MACE-MPA-0 (machine-learned potential) predicts that Ti2CN (Cmmm) (+3.6% shear strain between [001] and [100]) has an energy relative to the unstrained cell of 8.199 meV/atom and a shear stress of 7.383 GPa.

MEAM (force field) gives B2 CoAl (+1.5% [001] uniaxial strain) an energy relative to the unstrained cell of 1.609 meV/atom and a uniaxial stress, positive in tension of 2.904 GPa.

PW91 predicts that InGaAlSb₃ (#156) (+1.5% [11̄00] uniaxial strain) has an energy relative to the unstrained cell of 1.409 meV/atom and a uniaxial stress, positive in tension of 0.956 GPa.

PET-OMAD-S (machine-learned potential) gives BaSrHfTiO₆ (#47) ((100)-plane biaxial strain: +1%) an energy relative to the unstrained cell of 2.887 meV/atom and a mean in-plane stress, positive in tension of 3.462 GPa.

LDA predicts that SnPb2SiGe4 (Amm2) (-0.75% biaxial strain in the (010) plane) has an energy relative to the unstrained cell of 1.134 meV/atom and a mean in-plane stress, positive in tension of -0.912 GPa.

Stillinger-Weber (force field) predicts that 6H-ZnSe (P63mc) (-1.5% uniaxial strain along [1-100]) has an energy relative to the unstrained cell of 1.149 meV/atom and a uniaxial stress, positive in tension of -1.072 GPa.

PET-OMAD-S (machine-learned potential) gives GeSi2N4 (Pm) (-2.25% biaxial strain in the (010) plane, other dimensions held) an energy relative to the unstrained cell of 18.91 meV/atom and a mean in-plane stress, positive in tension of -12.53 GPa.

SevenNet-0 (machine-learned potential) predicts that Ta₄CN (#157) ((0001)-plane biaxial strain: +1%) has an energy relative to the unstrained cell of 2.707 meV/atom and a mean in-plane stress, positive in tension of 3.134 GPa.

SevenNet-l3i5 (machine-learned potential) predicts that MgPt (#198) (ε_biax = -1.5% in the (001) plane, all other strains zero) has an energy relative to the unstrained cell of 5.801 meV/atom and a mean in-plane stress, positive in tension of -3.861 GPa.

SevenNet-l3i5 (machine-learned potential) predicts that a nanosheet of HfTiSe₂Te₂ (uniaxial strain εxx = +1.5%, x ∥ shortest lattice vector) has an energy relative to the unstrained cell of 1.116 meV/atom and a uniaxial stress, positive in tension of 0.569 N/m.

PET-OMat-S (machine-learned potential) predicts that Zr₄Ge₃Sn (#156) (ε_biax = +2.4% in the (0001) plane, all other strains zero) has an energy relative to the unstrained cell of 12.98 meV/atom and a mean in-plane stress, positive in tension of 3.722 GPa.

rev-vdW-DF2 gives AlB₃N₄ (#6) (-2% [100] uniaxial strain) an energy relative to the unstrained cell of 3.954 meV/atom and a uniaxial stress, positive in tension of -7.810 GPa.

PBE predicts that rhombohedral BaTiO₃ (#160) (-3.6% [11̄00] uniaxial strain) (remark: doubtful) has an energy relative to the unstrained cell of 9.256 meV/atom.

LDA predicts that SnGeO2 (P4/nmm) (+3% biaxial strain in the (001) plane) has an energy relative to the unstrained cell of 17.99 meV/atom and a mean in-plane stress, positive in tension of 6.075 GPa.

PBE predicts that a nanosheet of NbWTe₄ (+1% in-plane biaxial strain) has an energy relative to the unstrained cell of 1.907 meV/atom and a mean in-plane stress, positive in tension of 0.760 N/m.

Tersoff (force field) gives Ge3Si (Pmn21) (+0.75% uniaxial strain along [001]) an energy relative to the unstrained cell of 0.541 meV/atom and a uniaxial stress, positive in tension of 1.071 GPa.

PBEsol predicts that lonsdaleite Si (+1% [11̄00] uniaxial strain) has an energy relative to the unstrained cell of 1.001 meV/atom and a uniaxial stress, positive in tension of 1.651 GPa.

PET-OMat-S (machine-learned potential) predicts that Re₃B (#63) (+2% [010] uniaxial strain) has an energy relative to the unstrained cell of 4.602 meV/atom and a uniaxial stress, positive in tension of 5.922 GPa.

PET-OMat-S (machine-learned potential) predicts that Hf₂ZrTiO₈ (#8) (-1.5% [001] uniaxial strain) has an energy relative to the unstrained cell of 2.279 meV/atom and a uniaxial stress, positive in tension of -3.618 GPa.

PBE predicts that NaAgCl₂ (#123) ((110)-plane biaxial strain: +2.4%) has an energy relative to the unstrained cell of 3.955 meV/atom and a mean in-plane stress, positive in tension of 1.082 GPa.

CHGNet 0.3.0 (machine-learned potential) predicts that AlBN₂ (#156) (+1.2% [0001] uniaxial strain) has an energy relative to the unstrained cell of 1.477 meV/atom and a uniaxial stress, positive in tension of 4.951 GPa.

PET-OMAD-S (machine-learned potential) predicts that HgZnPI (#25) ((001)-plane biaxial strain: -1%) has an energy relative to the unstrained cell of 1.337 meV/atom and a mean in-plane stress, positive in tension of -0.776 GPa.

SevenNet-0 (machine-learned potential) predicts that Ga₂AlBN₄ (#6) ((001)-plane biaxial strain: -2%) has an energy relative to the unstrained cell of 10.65 meV/atom and a mean in-plane stress, positive in tension of -8.852 GPa.

SevenNet-0 (machine-learned potential) predicts that Na2H3CO4F (P21/m) (-2% biaxial strain in the (010) plane) has an energy relative to the unstrained cell of 2.601 meV/atom and a mean in-plane stress, positive in tension of -2.113 GPa.